First-principles data

With LAK on r2SCAN geometries, we obtain for an In atom (bonded to 5 O; to 4 O without the defect; 3.43 Å from the defect) at interstitial H (charge +1; as a hydroxyl; nearest metals Zn at 2.4 Å, Zn at 2.4 Å, In at 2.7 Å, In at 3.4 Å and Ga at 3.5 Å) in amorphous phase of In-Ga-Zn-O with 2:2:1 cation stoichiometry (remark: such values missed their lab check, which had only other elements; a learned potential made the glass; the sign means little, as η is near 1) a nuclear quadrupole interaction constant C_Q(¹¹⁵In) of -337 MHz.
Calculations on Al on Hf's site in HfZrO4 (space group Pc) (polar orthorhombic phase, Hf and Zr in alternate (001) planes, charge +1, spin 1, about C1 symmetry, nucleus: O with 2 Hf at 2.09 to 2.19 Å, 1 Zr at 2.23 Å and 1 O at 2.26 Å, 4.97 Å from the atom with the most spin) with r2SCAN on HSE06 geometries (remark: a lower, rearranged state exists) yield a quadrupolar coupling constant χ of oxygen-17 of -4.49 MHz and an atomic spin population (Voronoi partitioning) of 0.349 electrons.
With r2SCAN+rVV10 with HSE06 band edges, we obtain for the Cr$_{\mathrm{Al}}$ defect in AlSb (remark: such peaks were too low in GaN; this method missed its lab check on levels) a luminescence peak if a centre of charge 0 captures an electron radiatively of 0.80 eV.
Calculations on the reaction OH* + aniline → NHPh* + H2O on Si(100)-(2×1), with one OH and one H on each dimer, and every OH on the same side of the row (1.18 nm² cell) with optB88-vdW//r2SCAN+rVV10 (remark: r2SCAN+rVV10 missed its lab check on barriers) yield a surface reaction barrier starting from the adsorbed state of 1.50 eV and a transition-state level, with the zero of energy at the separated reactants of 0.63 eV.
Calculations on GaPd$_2$Y (space group Pnma) (r²SCAN geometry, cell setting with c < b < a) with r²SCAN yield a ballistic conductance per unit area across the (001) plane of 0.370 ×10¹⁵ S/m², a ballistic conductance per unit area across the (100) plane of 0.373 ×10¹⁵ S/m², a ballistic conductance per unit area across the (010) plane of 0.568 ×10¹⁵ S/m², a ballistic conductance per unit area across the (110) plane of 0.499 ×10¹⁵ S/m², a ballistic conductance per unit area across the (101) plane of 0.376 ×10¹⁵ S/m² and a ballistic conductance per unit area across the (011) plane of 0.466 ×10¹⁵ S/m².
With HSE06, we obtain for O-site vacancy in an amorphous InGaZnO$_4$ model cooled at 3 K/ps (realization no. 2 of the 168-atom cell, electron chemical potential at the CBM, atomic reference ½O$_2$) (remark: a learned potential made the glass; not checked against measurements; corrected for the glass's own relaxation) a formation plus migration energy for long-range diffusion, from the lowest-energy site, charge state +2 of 3.94 eV.
With PBE0-D3(BJ) on r2SCAN+rVV10 geometries, we obtain for one CO2 molecule in hydrogenated amorphous carbon (a-C:H) with 36% H (modelled as C96H54) (remark: not checked against measurements; the glass is a bond-switching model; for the intact gas, which may also react with the glass) a permeation energy barrier ΔE$_{perm}$ (top of the easiest pathway through the glass, with the free gas as zero), median value for 5 cells of 1.90 eV and a diffusion energy barrier ΔE$_{diff}$ (top of the easiest pathway through the glass, with the lowest-energy site as zero), median value for 5 cells of 1.78 eV.
Calculations on ZrO$_2$ in the polar orthorhombic Pca2_1 structure with Y replacing 6.25% of the cations and O vacancies on 1.56% (compensating) and 3.12% (uncompensated) of the O sites (0 GPa, Zr$_{30}$Y$_2$O$_{61}$ quasirandom supercell, single configuration, single domain, 1-axis on the long axis, 3-axis on the polarization vector as defined from cubic fluorite) with PBEsol (remark: not checked against measurements) yield a piezoelectric coefficient d$_{33}$ of -3.7 pm/V, a piezoelectric coefficient d$_{31}$ of -0.2 pm/V, a piezoelectric coefficient d$_{32}$ of -2.8 pm/V, a piezoelectric coefficient d$_{15}$ of -1.4 pm/V, a piezoelectric coefficient d$_{24}$ of 10.3 pm/V and a d$_{33,f}$ with in-plane substrate clamping, along c of -4.80 pm/V.
With r2SCAN+rVV10, we obtain for the reaction HfCl4 → HfCl3* + Cl* at a full inhibitor layer of butylphosphonic acid (bound by BuPO3H2 → PC4H10O3* + ½ H2; 5.4 per nm²), less one molecule per cell, on W(110) (clean surface) (surface cell area 1.48 nm²) (remark: not checked against measurements; the inhibitors move aside, over an unknown barrier; the reference layer relaxed to a lower form; the top may be a constrained point on the way into the layer) a transition-state level, with the zero of energy at the separated reactants of 0.37 eV and a shift of the transition-state energy by the inhibitor, inhibited less uninhibited surface, each at its best site of 3.39 eV.
Calculations on O adatom on the Rh(111) surface with an initial O areal density of 11.9 nm⁻² (supercell area of 1.01 nm²) with optB88-vdW//rev-vdW-DF2 (remark: the same calculation in rev-vdW-DF2 missed its lab check on clean surfaces) yield a formation energy referenced to gas-phase H$_2$O and H$_2$ of 1.49 eV and a change in E$_{ads}$ with respect to the pristine surface (positive = less strongly bound) of 1.33 eV.
With r²SCAN, we obtain for the threading edge (a-type) dislocation in AlN (space group P63mc) (Burgers vector 1/3⟨11-20⟩, line along [0001], glide plane (1-100), core structure: open 10 ring, dipole array with cores 18 Å apart) (remark: not checked against measurements) a min. ΔV$_{Voronoi}$/V$_{bulk}$ at the core of -9.0 % and a maximum change in atomic Voronoi volume relative to bulk at the dislocation core of 26.4 %.
With r2SCAN molecular dynamics, we obtain for one impact of a neutral 25 eV Cl atom on adsorbate-free Mo(110) (normally incident, aimed 0.87 Å from a top-layer Mo atom and 0.84 Å from one 2.1 Å deep, substrate temperature 0 K, depths relative to the highest substrate atom, negative above it) (remark: one trajectory, not a mean) a projectile depth d(t = 32.2 fs) of -0.86 angstrom, a projectile depth d(t = 42.2 fs) of -1.16 angstrom, a projectile depth d(t = 51 fs) of -1.72 angstrom, a projectile depth d(t = 59.6 fs) of -2.28 angstrom and a projectile depth d(t = 68.5 fs) of -2.82 angstrom.